Relaxed structures from a DFT study of Sc on Ga's site at the threading edge (a-type) dislocation in GaN (P63mc)

They can include metastable forms and reference structures, such as a clean host or a free molecule. Learned potentials proposed many of the starting structures, and made any amorphous part.

The defect in the dipole's cell (Ga339N340Sc), relaxed in r2SCAN:
680
Lattice="27.1075 0 -0.0001 1.6682 27.6389 -0.0003 0 0 10.3674" pbc="T T T"
Ga 19.482 0.196 0
Ga 22.838 0.233 0
Ga 16.123 0.287 0.001
Ga 26.234 0.381 0
Ga 12.725 0.488 0.001
Ga 2.533 0.56 0
Ga 5.94 0.699 -0.001
Ga 9.317 0.672 -0.001
Ga 7.634 3.458 -0.001
Ga 10.724 17.349 0
Ga 23.86 19.728 -0.001
Ga 18.462 19.751 0.002
Ga 26.864 19.94 0
Ga 15.46 19.965 0.003
Ga 2.855 20.087 0
Ga 12.374 20.095 -0.001
Ga 21.129 22.328 0.042
Ga 24.714 22.53 0.002
Ga 17.573 22.566 0.004
Ga 19.439 25.136 0.005
Ga 22.845 25.11 0.005
Ga 16.016 25.346 0.002
Ga 26.275 25.282 0.002
Ga 2.57 25.46 0
Ga 12.636 25.549 0.001
Ga 5.933 25.605 0
Ga 21.168 19.182 0.126
N 18.025 8.427 1.946
N 21.158 8.381 1.946
N 24.296 8.431 1.945
N 14.93 8.562 1.946
N 27.402 8.573 1.944
N 3.317 8.797 1.935
N 11.912 8.776 1.938
N 6.133 9.194 1.886
N 9.094 9.172 1.889
N 19.626 11.174 1.938
N 22.693 11.173 1.937
N 16.586 11.306 1.939
N 25.739 11.304 1.938
N 1.624 11.536 1.936
N 13.597 11.527 1.939
N 4.559 11.827 1.921
N 10.666 11.814 1.923
N 7.617 11.939 1.917
N 21.158 13.918 1.926
N 18.144 14.031 1.931
N 24.177 14.02 1.929
N 15.176 14.286 1.938
N 27.147 14.281 1.936
N 3.019 14.523 1.933
N 12.202 14.517 1.936
N 6.069 14.654 1.932
N 9.157 14.655 1.931
N 19.676 16.714 1.914
N 22.645 16.696 1.911
N 16.754 17.039 1.937
N 25.566 17.02 1.934
N 1.453 17.244 1.938
N 13.761 17.253 1.939
N 4.511 17.383 1.937
N 7.61 17.43 1.942
N 10.712 17.387 1.944
N 21.168 19.479 1.918
N 18.423 19.778 1.932
N 23.898 19.755 1.928
N 15.428 19.977 1.942
N 26.888 19.951 1.938
N 2.876 20.089 1.944
N 12.337 20.106 1.947
N 6.028 20.164 1.947
N 19.482 0.172 1.967
N 22.836 0.205 1.966
N 16.126 0.259 1.968
N 26.232 0.346 1.963
N 2.533 0.522 1.964
N 12.726 0.453 1.967
N 9.318 0.646 1.971
N 5.94 0.672 1.97
N 17.841 2.919 1.962
N 21.154 2.891 1.961
N 24.483 2.949 1.96
N 14.501 3.035 1.964
N 0.748 3.086 1.962
N 11.098 3.235 1.969
N 4.167 3.273 1.967
N 7.635 3.446 1.981
N 19.528 5.626 1.956
N 22.787 5.633 1.955
N 16.266 5.698 1.958
N 26.067 5.717 1.956
N 12.963 5.848 1.963
N 2.285 5.877 1.96
N 5.703 6.149 1.972
N 9.56 6.12 1.974
N 9.193 20.175 2.026
N 21.133 22.316 2.001
N 17.568 22.541 1.968
N 24.72 22.503 1.966
N 14.192 22.748 1.958
N 28.114 22.699 1.956
N 4.325 22.835 1.954
N 7.613 22.898 1.957
N 10.892 22.87 1.958
N 19.442 25.112 1.976
N 22.844 25.086 1.975
N 26.274 25.249 1.965
N 16.017 25.315 1.967
N 2.57 25.427 1.961
N 12.631 25.513 1.965
N 5.938 25.568 1.963
N 9.282 25.6 1.961
Ga 19.491 2.023 2.592
Ga 16.15 2.109 2.592
Ga 22.827 2.052 2.591
Ga 26.196 2.183 2.592
Ga 12.763 2.298 2.595
Ga 2.493 2.361 2.594
Ga 5.926 2.532 2.597
Ga 9.336 2.507 2.598
Ga 21.158 4.732 2.59
Ga 17.88 4.762 2.591
Ga 24.445 4.789 2.59
Ga 0.66 4.92 2.59
Ga 14.58 4.877 2.591
Ga 4.055 5.111 2.595
Ga 11.205 5.075 2.596
Ga 7.644 5.312 2.634
Ga 16.431 7.536 2.592
Ga 19.577 7.465 2.591
Ga 22.742 7.471 2.591
Ga 25.898 7.553 2.591
Ga 1.9 7.699 2.592
Ga 13.332 7.675 2.593
Ga 4.91 7.91 2.591
Ga 10.319 7.887 2.593
Ga 21.159 10.213 2.591
Ga 18.068 10.261 2.592
Ga 24.253 10.264 2.591
Ga 15.021 10.402 2.591
Ga 27.308 10.412 2.59
Ga 3.194 10.637 2.586
Ga 12.03 10.62 2.587
Ga 6.112 10.982 2.585
Ga 9.113 10.967 2.587
Ga 19.623 12.995 2.588
Ga 22.694 12.993 2.587
Ga 16.59 13.139 2.588
Ga 25.734 13.135 2.587
Ga 1.605 13.379 2.585
Ga 13.616 13.372 2.587
Ga 4.576 13.638 2.588
Ga 10.645 13.628 2.589
Ga 7.614 13.739 2.588
Ga 21.156 15.72 2.581
Ga 24.192 15.836 2.582
Ga 18.128 15.85 2.583
Ga 15.188 16.132 2.586
Ga 27.135 16.124 2.585
Ga 12.201 16.347 2.59
Ga 3.02 16.35 2.588
Ga 6.07 16.474 2.589
Ga 9.151 16.475 2.587
Ga 19.713 18.522 2.568
Ga 22.61 18.499 2.566
Ga 16.856 18.885 2.589
Ga 25.462 18.861 2.587
Ga 1.369 19.078 2.589
Ga 13.845 19.09 2.589
Ga 4.469 19.212 2.587
Ga 10.753 19.215 2.612
Ga 7.606 19.257 2.611
Ga 19.218 21.495 2.578
Ga 23.065 21.46 2.577
Ga 15.807 21.783 2.582
Ga 26.49 21.75 2.579
Ga 2.705 21.912 2.584
Ga 12.506 21.936 2.582
Ga 5.983 21.998 2.583
Ga 9.243 22.015 2.611
Ga 21.139 24.184 2.59
Ga 24.602 24.333 2.588
Ga 17.68 24.375 2.589
Ga 28.02 24.525 2.588
Ga 14.278 24.583 2.589
Ga 4.284 24.668 2.588
Ga 7.615 24.737 2.588
Ga 10.935 24.709 2.589
Ga 22.83 26.947 2.591
Ga 19.459 26.974 2.591
Ga 26.232 27.087 2.591
Ga 16.056 27.16 2.592
Ga 2.533 27.261 2.591
Ga 5.93 27.412 2.592
Ga 9.291 27.448 2.591
Ga 12.655 27.359 2.593
Ga 7.608 8.455 2.716
N 21.159 4.748 4.548
N 17.883 4.776 4.549
N 24.443 4.807 4.547
N 0.654 4.942 4.549
N 16.439 7.532 4.537
N 19.579 7.466 4.539
N 22.741 7.473 4.538
N 25.89 7.552 4.535
N 1.88 7.689 4.53
N 13.35 7.663 4.533
N 4.873 7.884 4.52
N 10.352 7.86 4.523
N 7.605 8.158 4.509
N 18.063 10.248 4.532
N 21.159 10.205 4.532
N 24.258 10.254 4.531
N 15.014 10.383 4.532
N 27.315 10.394 4.53
N 3.203 10.617 4.526
N 12.021 10.598 4.529
N 6.126 10.94 4.503
N 9.097 10.923 4.505
N 19.615 12.979 4.524
N 22.701 12.978 4.524
N 16.572 13.115 4.527
N 25.751 13.113 4.525
N 13.599 13.349 4.53
N 1.622 13.356 4.528
N 4.591 13.615 4.521
N 10.629 13.604 4.523
N 7.613 13.718 4.518
N 21.155 15.695 4.509
N 18.107 15.821 4.515
N 24.212 15.808 4.513
N 15.177 16.108 4.53
N 27.145 16.102 4.528
N 3.03 16.333 4.529
N 12.191 16.328 4.53
N 6.074 16.461 4.527
N 9.146 16.46 4.526
N 22.639 18.442 4.478
N 19.679 18.464 4.481
N 25.453 18.84 4.526
N 16.863 18.861 4.53
N 1.365 19.065 4.535
N 13.848 19.075 4.536
N 4.469 19.206 4.535
N 2.701 21.924 4.548
N 12.512 21.944 4.546
N 5.981 22.009 4.542
N 19.491 2.044 4.556
N 16.148 2.133 4.556
N 22.829 2.077 4.554
N 26.198 2.215 4.553
N 12.76 2.328 4.559
N 2.494 2.394 4.557
N 9.333 2.531 4.568
N 5.927 2.556 4.567
N 14.585 4.894 4.551
N 4.049 5.137 4.558
N 11.208 5.1 4.56
N 7.64 5.324 4.593
N 10.752 19.209 4.561
N 7.608 19.254 4.56
N 19.216 21.519 4.566
N 23.067 21.489 4.563
N 15.813 21.792 4.554
N 26.483 21.762 4.552
N 9.245 22.023 4.57
N 21.138 24.195 4.573
N 17.678 24.406 4.56
N 24.602 24.367 4.558
N 14.276 24.608 4.555
N 28.02 24.556 4.553
N 4.286 24.693 4.552
N 10.935 24.729 4.552
N 7.616 24.757 4.55
N 19.457 26.996 4.562
N 22.831 26.97 4.561
N 26.234 27.121 4.556
N 16.052 27.192 4.559
N 2.536 27.296 4.555
N 5.933 27.44 4.558
N 12.65 27.387 4.559
N 9.29 27.472 4.559
Ga 19.482 0.196 5.184
Ga 22.839 0.233 5.184
Ga 16.122 0.286 5.184
Ga 26.235 0.381 5.183
Ga 12.722 0.483 5.184
Ga 2.536 0.556 5.183
Ga 5.941 0.696 5.183
Ga 9.316 0.669 5.183
Ga 17.841 2.939 5.182
Ga 21.155 2.911 5.182
Ga 24.484 2.974 5.181
Ga 0.748 3.116 5.181
Ga 14.5 3.06 5.181
Ga 4.168 3.307 5.18
Ga 11.096 3.266 5.181
Ga 7.634 3.457 5.183
Ga 19.53 5.635 5.18
Ga 22.786 5.643 5.179
Ga 16.27 5.706 5.178
Ga 26.063 5.729 5.176
Ga 2.279 5.889 5.171
Ga 12.97 5.857 5.173
Ga 9.557 6.144 5.17
Ga 5.705 6.179 5.169
Ga 18.026 8.419 5.182
Ga 21.159 8.377 5.181
Ga 24.296 8.425 5.18
Ga 14.934 8.547 5.182
Ga 27.399 8.56 5.18
Ga 3.308 8.776 5.178
Ga 11.92 8.753 5.18
Ga 6.163 9.138 5.157
Ga 9.061 9.115 5.159
Ga 19.621 11.16 5.182
Ga 22.697 11.159 5.181
Ga 16.575 11.286 5.182
Ga 25.749 11.286 5.18
Ga 1.635 11.514 5.177
Ga 13.586 11.504 5.179
Ga 4.578 11.8 5.173
Ga 10.646 11.785 5.175
Ga 7.616 11.915 5.173
Ga 21.158 13.896 5.18
Ga 18.128 14.007 5.181
Ga 24.192 13.997 5.18
Ga 15.16 14.262 5.179
Ga 27.164 14.259 5.177
Ga 3.035 14.502 5.179
Ga 12.185 14.495 5.18
Ga 6.075 14.641 5.178
Ga 9.149 14.639 5.179
Ga 19.66 16.669 5.178
Ga 22.659 16.654 5.177
Ga 16.744 17.016 5.179
Ga 25.575 17 5.178
Ga 1.461 17.226 5.181
Ga 13.754 17.234 5.183
Ga 4.516 17.373 5.182
Ga 7.61 17.415 5.181
Ga 10.705 17.368 5.182
Ga 23.861 19.728 5.183
Ga 18.456 19.751 5.185
Ga 26.869 19.94 5.183
Ga 15.445 19.963 5.184
Ga 2.869 20.086 5.182
Ga 12.351 20.106 5.184
Ga 6.019 20.171 5.181
Ga 9.195 20.176 5.195
Ga 21.129 22.328 5.225
Ga 24.714 22.529 5.186
Ga 17.571 22.565 5.187
Ga 28.108 22.721 5.181
Ga 14.197 22.766 5.182
Ga 4.323 22.853 5.181
Ga 7.606 22.916 5.18
Ga 10.902 22.887 5.181
Ga 19.438 25.135 5.189
Ga 22.845 25.11 5.189
Ga 16.014 25.345 5.186
Ga 26.275 25.282 5.185
Ga 2.571 25.459 5.183
Ga 12.628 25.537 5.183
Ga 5.941 25.593 5.182
Ga 9.282 25.621 5.183
Ga 21.165 19.182 5.308
N 22.835 0.205 7.15
N 26.232 0.346 7.147
N 2.533 0.522 7.147
N 17.841 2.919 7.145
N 21.154 2.891 7.144
N 24.482 2.949 7.144
N 14.501 3.035 7.147
N 0.748 3.086 7.145
N 19.528 5.626 7.139
N 22.787 5.633 7.139
N 16.266 5.698 7.142
N 26.067 5.717 7.14
N 12.963 5.848 7.146
N 2.285 5.877 7.144
N 18.025 8.427 7.13
N 21.158 8.381 7.13
N 24.296 8.431 7.129
N 14.93 8.562 7.129
N 27.402 8.573 7.127
N 3.317 8.797 7.118
N 11.913 8.776 7.122
N 6.133 9.194 7.069
N 9.094 9.172 7.073
N 19.626 11.174 7.121
N 22.693 11.173 7.121
N 16.586 11.306 7.123
N 25.738 11.304 7.121
N 1.624 11.536 7.12
N 13.597 11.526 7.122
N 4.559 11.826 7.104
N 10.666 11.814 7.107
N 7.617 11.939 7.101
N 21.158 13.918 7.109
N 18.144 14.032 7.114
N 24.177 14.02 7.113
N 15.176 14.286 7.122
N 27.147 14.281 7.12
N 3.018 14.523 7.117
N 12.202 14.516 7.117
N 6.068 14.653 7.114
N 9.157 14.654 7.116
N 19.676 16.714 7.097
N 22.645 16.696 7.095
N 16.754 17.039 7.12
N 25.566 17.02 7.118
N 1.453 17.244 7.122
N 13.761 17.254 7.125
N 4.511 17.384 7.124
N 7.611 17.418 7.118
N 10.71 17.374 7.118
N 21.168 19.48 7.101
N 18.424 19.779 7.115
N 23.898 19.755 7.112
N 15.429 19.977 7.124
N 26.888 19.951 7.121
N 2.874 20.088 7.126
N 12.348 20.112 7.125
N 6.016 20.171 7.123
N 24.719 22.504 7.15
N 14.193 22.749 7.143
N 28.113 22.699 7.14
N 4.324 22.835 7.139
N 7.601 22.904 7.133
N 10.904 22.876 7.134
N 26.274 25.249 7.149
N 2.57 25.427 7.144
N 12.632 25.514 7.147
N 5.937 25.57 7.144
N 9.282 25.599 7.148
N 19.482 0.172 7.151
N 16.126 0.259 7.151
N 12.727 0.453 7.15
N 9.318 0.646 7.154
N 5.94 0.672 7.153
N 11.098 3.235 7.152
N 4.167 3.273 7.151
N 7.635 3.446 7.165
N 5.703 6.149 7.155
N 9.56 6.12 7.158
N 9.192 20.177 7.164
N 21.133 22.316 7.184
N 17.569 22.541 7.152
N 19.442 25.112 7.16
N 22.844 25.086 7.159
N 16.018 25.316 7.151
Ga 22.61 18.499 7.749
Ga 19.491 2.023 7.775
Ga 16.15 2.109 7.776
Ga 22.827 2.052 7.775
Ga 26.196 2.183 7.775
Ga 12.764 2.299 7.778
Ga 2.492 2.361 7.778
Ga 5.926 2.532 7.781
Ga 9.336 2.507 7.781
Ga 21.158 4.732 7.774
Ga 17.88 4.762 7.774
Ga 24.445 4.789 7.774
Ga 0.66 4.92 7.774
Ga 14.58 4.877 7.774
Ga 4.055 5.111 7.778
Ga 11.205 5.076 7.779
Ga 7.644 5.312 7.818
Ga 16.431 7.536 7.776
Ga 19.577 7.465 7.775
Ga 22.742 7.471 7.775
Ga 25.898 7.553 7.775
Ga 1.899 7.699 7.775
Ga 13.332 7.675 7.777
Ga 4.91 7.91 7.775
Ga 10.319 7.887 7.777
Ga 21.159 10.213 7.774
Ga 18.068 10.261 7.775
Ga 24.253 10.264 7.774
Ga 15.021 10.402 7.775
Ga 27.308 10.412 7.773
Ga 3.194 10.636 7.769
Ga 12.03 10.62 7.771
Ga 6.112 10.982 7.769
Ga 9.113 10.967 7.77
Ga 19.623 12.995 7.771
Ga 22.694 12.993 7.771
Ga 16.59 13.138 7.772
Ga 25.734 13.135 7.771
Ga 1.605 13.378 7.769
Ga 13.616 13.371 7.77
Ga 4.576 13.637 7.771
Ga 10.645 13.628 7.772
Ga 7.613 13.738 7.771
Ga 21.156 15.72 7.765
Ga 24.192 15.836 7.766
Ga 18.128 15.85 7.767
Ga 15.189 16.132 7.771
Ga 27.135 16.123 7.769
Ga 12.201 16.344 7.774
Ga 3.019 16.35 7.772
Ga 6.069 16.471 7.773
Ga 9.15 16.473 7.775
Ga 19.713 18.522 7.751
Ga 16.857 18.885 7.772
Ga 25.462 18.861 7.77
Ga 1.368 19.079 7.771
Ga 13.848 19.092 7.775
Ga 4.466 19.214 7.772
Ga 7.586 19.245 7.754
Ga 10.77 19.203 7.755
Ga 19.219 21.495 7.761
Ga 23.065 21.46 7.76
Ga 15.808 21.783 7.764
Ga 26.489 21.75 7.763
Ga 2.704 21.912 7.767
Ga 12.508 21.937 7.77
Ga 5.981 21.999 7.77
Ga 9.244 22.044 7.751
Ga 21.139 24.184 7.774
Ga 24.602 24.333 7.772
Ga 17.68 24.375 7.772
Ga 28.019 24.525 7.771
Ga 14.278 24.584 7.772
Ga 4.284 24.669 7.771
Ga 7.611 24.74 7.773
Ga 10.939 24.712 7.774
Ga 22.83 26.947 7.775
Ga 19.459 26.974 7.775
Ga 26.232 27.087 7.775
Ga 16.056 27.161 7.775
Ga 2.533 27.262 7.775
Ga 5.929 27.413 7.775
Ga 9.291 27.449 7.775
Ga 12.656 27.36 7.775
Ga 7.607 8.455 7.9
N 19.491 2.044 9.739
N 16.149 2.134 9.74
N 22.828 2.077 9.738
N 26.197 2.216 9.737
N 12.762 2.331 9.743
N 2.492 2.397 9.741
N 21.159 4.748 9.732
N 17.883 4.776 9.733
N 24.443 4.807 9.731
N 0.653 4.943 9.732
N 14.586 4.895 9.735
N 4.049 5.137 9.742
N 11.209 5.101 9.744
N 16.439 7.532 9.721
N 19.58 7.466 9.722
N 22.741 7.473 9.722
N 25.89 7.552 9.719
N 1.879 7.688 9.714
N 13.35 7.662 9.717
N 4.873 7.884 9.704
N 10.353 7.86 9.707
N 7.605 8.157 9.693
N 18.064 10.248 9.716
N 21.159 10.205 9.716
N 24.258 10.254 9.715
N 15.015 10.381 9.716
N 27.315 10.393 9.714
N 3.201 10.615 9.709
N 12.021 10.597 9.712
N 6.126 10.939 9.687
N 9.097 10.921 9.689
N 19.616 12.979 9.708
N 22.701 12.978 9.707
N 16.574 13.115 9.71
N 25.75 13.113 9.709
N 13.603 13.343 9.713
N 1.62 13.355 9.712
N 4.587 13.608 9.703
N 10.63 13.601 9.706
N 7.612 13.714 9.701
N 21.156 15.695 9.693
N 18.11 15.82 9.699
N 24.211 15.807 9.697
N 15.183 16.106 9.714
N 27.143 16.101 9.712
N 3.025 16.33 9.712
N 12.203 16.308 9.715
N 6.06 16.44 9.712
N 9.146 16.458 9.716
N 22.64 18.442 9.661
N 19.683 18.463 9.665
N 25.451 18.84 9.71
N 16.873 18.861 9.713
N 1.357 19.064 9.718
N 10.838 19.149 9.689
N 13.873 19.074 9.722
N 4.445 19.205 9.72
N 7.516 19.197 9.687
N 19.217 21.519 9.749
N 23.067 21.489 9.747
N 15.816 21.793 9.738
N 26.482 21.763 9.736
N 2.699 21.925 9.731
N 12.511 21.945 9.736
N 5.984 22.009 9.733
N 9.249 22.147 9.692
N 17.679 24.407 9.744
N 24.602 24.368 9.742
N 14.279 24.61 9.739
N 28.019 24.557 9.736
N 4.284 24.695 9.735
N 7.603 24.783 9.735
N 10.949 24.755 9.737
N 19.458 26.997 9.746
N 22.831 26.97 9.745
N 26.234 27.122 9.739
N 16.053 27.193 9.742
N 2.535 27.297 9.739
N 5.929 27.449 9.741
N 12.656 27.396 9.742
N 9.291 27.479 9.742
N 9.333 2.533 9.752
N 5.927 2.559 9.751
N 7.64 5.324 9.776
N 21.138 24.195 9.757
Ga 6.163 9.137 10.341
Ga 9.061 9.114 10.343
Sc 9.193 20.187 10.327
Ga 17.841 2.939 10.365
Ga 21.155 2.911 10.365
Ga 24.484 2.974 10.364
Ga 0.747 3.118 10.364
Ga 14.501 3.062 10.365
Ga 4.167 3.308 10.364
Ga 11.097 3.267 10.365
Ga 19.53 5.635 10.363
Ga 22.786 5.644 10.363
Ga 16.271 5.706 10.362
Ga 26.063 5.73 10.36
Ga 2.278 5.889 10.355
Ga 12.97 5.857 10.357
Ga 9.557 6.144 10.354
Ga 5.705 6.179 10.352
Ga 18.026 8.419 10.365
Ga 21.159 8.377 10.365
Ga 24.296 8.425 10.364
Ga 14.934 8.546 10.366
Ga 27.398 8.56 10.364
Ga 3.307 8.775 10.362
Ga 11.92 8.752 10.364
Ga 19.622 11.16 10.366
Ga 22.697 11.159 10.365
Ga 16.576 11.286 10.365
Ga 25.749 11.286 10.364
Ga 1.634 11.513 10.361
Ga 13.588 11.5 10.363
Ga 4.576 11.796 10.358
Ga 10.645 11.783 10.359
Ga 7.616 11.912 10.356
Ga 21.158 13.896 10.364
Ga 18.129 14.006 10.364
Ga 24.192 13.997 10.364
Ga 15.161 14.261 10.362
Ga 27.163 14.258 10.361
Ga 3.033 14.5 10.362
Ga 12.189 14.484 10.365
Ga 6.07 14.628 10.364
Ga 9.149 14.635 10.362
Ga 19.661 16.669 10.362
Ga 22.659 16.654 10.361
Ga 16.747 17.017 10.363
Ga 25.574 17 10.361
Ga 1.458 17.226 10.365
Ga 13.759 17.232 10.364
Ga 4.51 17.37 10.363
Ga 7.59 17.396 10.365
Ga 5.995 20.16 10.364
Ga 28.106 22.722 10.365
Ga 14.2 22.767 10.365
Ga 4.321 22.855 10.364
Ga 7.603 22.948 10.363
Ga 10.907 22.919 10.363
Ga 9.282 25.629 10.364
